- α-titanium aluminum carbide 312, temperature: 300: scattering in proportion to the density of states in r2SCAN undoped Seebeck coefficient at 300 K (scattering rate proportional to the DOS) 8 μV K⁻¹